Within HSE06, a Ru_{Sn} center in tetragonal rutile SnO2 (lowest-energy configuration for each charge state) (remark: not checked against measurements) is found to have a defect relaxation volume for q = 0 of -4.6 Å^3. An In atom (neighbours O at 2.07, 2.09, 2.28, 2.37 and 2.37 Å; nearest metal Zn at 3.14 Å; 2.11 Å from the defect) with the most spin in its sphere at an O vacancy (charge +1; the missing O was bonded to 2 In and 1 Zn; nearest metals In at 2.1 Å, In at 2.1 Å, Zn at 2.7 Å, Zn at 3.6 Å and Zn at 3.7 Å) in amorphous InGaZnO4 of low density (5.53 g/cm³) was studied in LAK on r2SCAN geometries (remark: a learned potential made the glass; it may ionize in a larger cell; this form is never the stable one in HSE06), where its site-projected s spin magnetisation (PAW sphere) equals 0.084 electrons, its p-electron spin moment of the atom within its PAW sphere equals 0.047 electrons and its n_d↑ − n_d↓ in the atom's PAW sphere equals 0.003 electrons. Within transition-state theory with Eckart tunneling on ωB97M-V//ωB97X-D3(BJ), the gas-phase oxidative addition Rh(C2H4)(acac) + SiH2Cl2 → Rh(SiH2Cl)(C2H4)(acac)Cl (acac: acetylacetonate) (remark: this method missed its lab check on rates; in ωB97M-V at 300 °C it's limited by collisions, so only an upper bound; overstated, as the saddle lies below the reactants; may be far slower at low pressure) is found to have a log10 of the reaction efficiency k/k_coll at 100 °C in the high-pressure limit of 0.0, a log10 of the reaction efficiency k/k_coll at 200 °C in the high-pressure limit of 0.0, a log10 of the reaction efficiency k/k_coll at 300 °C in the high-pressure limit of -0.1 and a log10 of the reaction efficiency k/k_coll at 400 °C in the high-pressure limit of -0.5. The reaction O-Sn(NMe2)3* → O-SnH(NMe2)2* + MeN=CH2 (β-hydride elimination; following O-H* + Sn(NMe2)4 → O-Sn(NMe2)3* + HNMe2; the grafted Sn is bonded to one O of the surface) on α-cristobalite SiO2(101) with single silanols (one OH per surface Si) at 4.9 per nm² (1.63 nm² surface cell) was studied in r2SCAN+rVV10, where its transition-state interatomic distance of the Sn–H bond made in the reaction equals 1.96 Å, its TS bond length of the C–H bond that is cleaved equals 1.84 Å, its TS bond length of the Sn–N bond that is cleaved equals 2.22 Å and its lower bound on the magnitude of the imaginary frequency at the transition state equals 670 cm^-1. Within transition-state theory on rev-vdW-DF2//r2SCAN+rVV10, the reaction Ru(dmbd)(CO)3 → RuC9H10O3* (in which its C bonds to the surface's O; Ru(dmbd)(CO)3 = tricarbonyl(2,3-dimethylbutadiene)ruthenium) on hydroxylated m-ZrO2(-111) with 4.5 × 10¹⁴ bridging OH/cm² (1.33 nm² supercell, gas pressure 10 Pa) (remark: this method missed its lab check on sticking probabilities; with estimated vibrations) is found to have an Arrhenius activation energy referenced to the adsorbed state at 250 °C of 0.94 eV, a log10 of the surface reaction rate constant relative to the adsorbed state, k in s⁻¹, T = 250 °C of 1.7, a log10(k_−1/s⁻¹) for the reverse step at 250 °C of 6.4 and a log10 of forward reaction events per site per second at 250 °C, disregarding the reverse reaction of -6.0. aqueous Ge-Si scission with HF as the etching species (GeH2(OH)-SiH3 cluster for SiGe) (adduct-free direct pathway, 1 M etchant, 3 added explicit waters) was studied in r2SCAN-D4/SMD//B3LYP-D4 (remark: this method missed its lab check), where its G(reactant complex) − G(separated reactants) at 25 °C equals 12.7 kJ/mol, its ΔG‡ relative to separated reactants (Ge–F forming, Ge–Si breaking, 4 H transfers, 25 °C) equals 141.4 kJ/mol and its Gibbs free energy of the product complex relative to the separated reactants at 25 °C equals -12.2 kJ/mol. Within r2SCAN+rVV10, HfI4 on unpassivated, bare Mo(110) (associative (non-dissociative) adsorption at 0.89 nm⁻²) (remark: partly dissociated, with a bond stretched by over 18%) is found to have a Bader charge on the adsorbate (net, positive for electron loss) of -0.82 e and an adsorption-induced work function change of -0.91 eV. Within transition-state theory on rev-vdW-DF2//r2SCAN+rVV10, the reaction O-H* + Hf(NMe2)4 → O-Hf(NMe2)3* + HNMe2 (Hf(NMe2)4 = tetrakis(dimethylamido)hafnium) at a full inhibitor layer of butylphosphonic acid (bound by BuPO3H2 + OH* → PC4H10O3* + H2O; 5.4 per nm²), less one molecule per cell, on amorphous Al2O3 with 7.2 OH per nm² (1.11 nm² cell, gas at 10 Pa) (remark: not checked against measurements; from a constrained structure, not a true saddle; one patch of a glass that a learned potential made; the reference layer relaxed to a lower form; the slab has a lower form; with estimated vibrations) is found to have a log10 of the surface reaction rate constant relative to the adsorbed state, k in s⁻¹, T = 250 °C of -49.9.